DFT results

formula  symmetry  system  functional  remark  isotropic ²⁷Al HFCC [MHz]  ²⁷Al anisotropic hyperfine constant b (A∥ = a + 2b) [MHz]
theta-Al2O3  -  vacancy–hafnium defect pair (V_{Al}–Hf_{Al}), charge -1, spin 1/2, on the Al site with 4 O at a mean 1.77 Å and the Al site with 6 O at a mean 1.93 Å, about Cs symmetry, nucleus: Al with 4 O at 1.75 to 1.79 Å, 4.33 Å from the atom with the most spin, mean of 2 alike  r2SCAN on HSE06 geometries  the isotropic part lacks core polarization  0.86  0.38
wurtzite AlN  P63mc  platinum on the aluminum site, charge +2, spin 1/2, about Cs symmetry, nucleus: Al with 4 N at 1.87 to 1.96 Å, 3.25 Å from the atom with the most spin, mean of 2 alike  r2SCAN on HSE06 geometries  the isotropic part lacks core polarization  5.77  0.81
monoclinic HfO2  -  tantalum–aluminum defect pair (Ta_{Hf}–Al_{Hf}), charge +1, spin 1/2, about C1 symmetry, nucleus: Al with 6 O at 1.84 to 2.10 Å, part of the defect, 2.08 Å from the atom with the most spin  r2SCAN on HSE06 geometries  a lower, rearranged state exists; the isotropic part lacks core polarization  -16.9  0.67